{"formula": "TiHfGe2", "sg": "P-6m2", "xc": "DFT (PBEsol)", "calculated density [g cm⁻³]": 8.982, "average nearest-neighbour interatomic distance [Å]": 2.739, "cell parameter a [Å]": 3.035, "lattice parameter c [Å]": 8.612, "average of the 12 shortest interatomic distances from the Hf site [Å]": 2.943}
{"formula": "rhombohedral Ga₄In₃Sb₇", "sg": "No. 160", "xc": "DFT (r2SCAN)", "calculated density [g cm⁻³]": 5.536, "average nearest-neighbour interatomic distance [Å]": 2.703, "cell parameter a [Å]": 4.468, "lattice parameter c [Å]": 76.79, "average of the 4 shortest interatomic distances from the In site [Å]": 2.796}
{"formula": "rhombohedral W₃Re", "sg": "No. 166", "xc": "DFT (LDA)", "calculated density [g cm⁻³]": 20.29, "average nearest-neighbour interatomic distance [Å]": 2.693, "cell parameter a [Å]": 8.792, "lattice parameter c [Å]": 2.706, "average of the 8 shortest interatomic distances from the Re site [Å]": 2.697}
{"formula": "tetragonal KAlTi₂O₆", "sg": "No. 123", "xc": "DFT (PBE)", "calculated density [g cm⁻³]": 3.727, "average nearest-neighbour interatomic distance [Å]": 2.052, "cell parameter a [Å]": 3.905, "lattice parameter c [Å]": 7.531, "average of the 12 shortest interatomic distances from the Al site [Å]": 2.568}
{"formula": "rhombohedral In₂GaB₂P₅", "sg": "No. 160", "xc": "DFT (r2SCAN)", "calculated density [g cm⁻³]": 4.207, "average nearest-neighbour interatomic distance [Å]": 2.175, "cell parameter a [Å]": 3.720, "lattice parameter c [Å]": 47.01, "average of the 4 shortest interatomic distances from the B site [Å]": 2.162}
{"formula": "monoclinic HfZrS₄", "sg": "No. 10", "xc": "PBE+D3(BJ)", "calculated density [g cm⁻³]": 5.088, "average nearest-neighbour interatomic distance [Å]": 2.539, "cell parameter a [Å]": 5.735, "cell length b [Å]": 3.615, "lattice parameter c [Å]": 6.263, "interaxial angle β in the conventional cell [degrees]": 90.01}
{"formula": "AuGaS2", "sg": "C2/m", "xc": "DFT (PBE)", "calculated density [g cm⁻³]": 7.445, "average nearest-neighbour interatomic distance [Å]": 2.513, "cell parameter a [Å]": 6.401, "cell length b [Å]": 3.628, "lattice parameter c [Å]": 7.091, "interaxial angle β in the conventional cell [degrees]": 116.4}
{"formula": "CsCl-type ScRu", "case": "+0.75% (001) biaxial strain", "expt.": "unstrained ScRu (B2, Pm-3m): density = 7.4 g/cm³", "xc": "DFT (PBE)", "calculated density [g cm⁻³]": 7.241, "average nearest-neighbour interatomic distance [Å]": 2.792, "smallest first-neighbour distance of ruthenium [Å]": 2.792, "longest Ru–neighbour distance in the first coordination sphere [Å]": 2.792, "lattice strain Δd/d_0 of the (001) planes [%]": -0.558}
{"formula": "orthorhombic Ti₃WSi₄", "sg": "No. 47", "xc": "DFT (PBEsol)", "calculated density [g cm⁻³]": 6.437, "average nearest-neighbour interatomic distance [Å]": 2.557, "cell parameter a [Å]": 3.485, "cell length b [Å]": 4.337, "lattice parameter c [Å]": 7.506, "average of the 12 shortest interatomic distances from the W site [Å]": 2.739}
{"formula": "tetragonal In₂NSb", "sg": "No. 115", "xc": "DFT (PBEsol)", "calculated density [g cm⁻³]": 6.413, "average nearest-neighbour interatomic distance [Å]": 2.376, "cell parameter a [Å]": 3.885, "lattice parameter c [Å]": 6.269, "average of the 4 shortest interatomic distances from the Sb site [Å]": 2.820}
{"formula": "trigonal SrSiCO", "sg": "No. 156", "xc": "DFT (PBEsol)", "calculated density [g cm⁻³]": 3.477, "average nearest-neighbour interatomic distance [Å]": 2.009, "cell parameter a [Å]": 3.604, "lattice parameter c [Å]": 6.100, "average of the 4 shortest interatomic distances from the Sr site [Å]": 2.455}
{"formula": "orthorhombic Cd₂Hg₂ZnSe₅", "sg": "No. 44", "xc": "DFT (PBEsol)", "calculated density [g cm⁻³]": 6.627, "average nearest-neighbour interatomic distance [Å]": 2.587, "cell parameter a [Å]": 4.243, "cell length b [Å]": 4.246, "lattice parameter c [Å]": 30.21, "average of the 4 shortest interatomic distances from the Se site [Å]": 2.607}
{"formula": "tetragonal EuIn₂Si₂", "sg": "No. 99", "xc": "DFT (PBEsol)", "calculated density [g cm⁻³]": 5.327, "average nearest-neighbour interatomic distance [Å]": 2.790, "cell parameter a [Å]": 4.378, "lattice parameter c [Å]": 7.121, "average of the 9 shortest interatomic distances from the Eu site [Å]": 3.238}
{"formula": "hexagonal Ru₄GePb", "sg": "No. 174", "xc": "DFT (PBE)", "calculated density [g cm⁻³]": 11.64, "average nearest-neighbour interatomic distance [Å]": 2.502, "cell parameter a [Å]": 6.540, "lattice parameter c [Å]": 7.905, "average of the 9 shortest interatomic distances from the Pb site [Å]": 2.807}
{"formula": "rutile WO2", "sg": "P42/mnm", "expt.": "WO2 (δ, P21/c): density = 10.82 g/cm³ (theoretical (X-ray) density)", "xc": "DFT (PBE)", "calculated density [g cm⁻³]": 10.63, "average nearest-neighbour interatomic distance [Å]": 1.982, "cell parameter a [Å]": 4.996, "lattice parameter c [Å]": 2.700, "average of the 6 shortest interatomic distances from the W site [Å]": 2.031}
{"formula": "ZnIn2S4", "sg": "Ama2", "expt.": "ZnIn2S4 (layered hexagonal): density = 4.38 g/cm³", "xc": "DFT (r2SCAN)", "calculated density [g cm⁻³]": 4.147, "average nearest-neighbour interatomic distance [Å]": 2.401, "cell parameter a [Å]": 7.784, "cell length b [Å]": 7.773, "lattice parameter c [Å]": 11.20}